Simulation summary

GGA-PBEsol run on In2PAs (space group Pm), +1% biaxial strain in the (001) plane, other dimensions held finished: energy difference ΔE with respect to the unstrained lattice = 2.287 meV atom⁻¹, mean in-plane stress σ∥ (positive = tensile) = 1.373 GPa
r²SCAN+rVV10 run on WMoS2Se2 (space group P3m1), biaxially strained by +1% in the (0001) plane finished: energy difference ΔE with respect to the unstrained lattice = 3.115 meV atom⁻¹, mean in-plane stress σ∥ (positive = tensile) = 2.547 GPa
PET-OMAD-S (machine-learned potential) run on Ti3Ta3Ru4Cu2 (space group P-3m1), biaxially strained by -2.4% in the (0001) plane finished: energy difference ΔE with respect to the unstrained lattice = 16.91 meV atom⁻¹, mean in-plane stress σ∥ (positive = tensile) = -7.771 GPa
PET-MAD-S 1.6 (machine-learned potential) run on RuPdZnPb (space group P4mm), under biaxial strain of +1.6% in the (001) plane, other dimensions fixed finished: energy difference ΔE with respect to the unstrained lattice = 7.176 meV atom⁻¹, mean in-plane stress σ∥ (positive = tensile) = 4.274 GPa
GGA-PBE run on wurtzite GaP (space group P63mc), uniaxial [11-20] strain of +1.2% finished: energy difference ΔE with respect to the unstrained lattice = 1.217 meV atom⁻¹, axial stress under uniaxial loading (tensile positive) = 1.553 GPa
SevenNet-0 (machine-learned potential) run on Cu3TeS3Cl (space group R3m), biaxially strained by -0.5% in the (11-20) plane finished: energy difference ΔE with respect to the unstrained lattice = 0.174 meV atom⁻¹, mean in-plane stress σ∥ (positive = tensile) = -0.284 GPa
MACE-MPA-0 (machine-learned potential) run on hexagonal close-packed Ir, under biaxial strain of +3% in the (11-20) plane, other dimensions fixed finished: energy difference ΔE with respect to the unstrained lattice = 61.74 meV atom⁻¹, mean in-plane stress σ∥ (positive = tensile) = 20.94 GPa
MACE-MPA-0 (machine-learned potential) run on NbHf3O8 (space group P2/m), +1% uniaxial strain along [010] finished: energy difference ΔE with respect to the unstrained lattice = 1.037 meV atom⁻¹, axial stress under uniaxial loading (tensile positive) = 2.627 GPa
GGA-PBE run on SiGe (space group P3m1), uniaxial strain ∥ [0001]: +2%, transverse dimensions constant finished: energy difference ΔE with respect to the unstrained lattice = 4.169 meV atom⁻¹, axial stress under uniaxial loading (tensile positive) = 3.112 GPa
SevenNet-0+D3(BJ) (machine-learned potential) run on CuAu-ordered AlGaAs2 (space group P-4m2), +3% biaxial strain in the (110) plane finished: energy difference ΔE with respect to the unstrained lattice = 11.53 meV atom⁻¹, mean in-plane stress σ∥ (positive = tensile) = 2.637 GPa
GGA-PBEsol run on Au3InBi (space group P2/m), under biaxial strain of -3% in the (001) plane, other dimensions fixed (remark: doubtful) finished: energy difference ΔE with respect to the unstrained lattice = 26.91 meV atom⁻¹
PET-OMAD-S (machine-learned potential) run on BaSrHf2O6 (space group Pmm2), uniaxial strain ∥ [001]: +3.6%, transverse dimensions constant finished: energy difference ΔE with respect to the unstrained lattice = 14.19 meV atom⁻¹, axial stress under uniaxial loading (tensile positive) = 8.569 GPa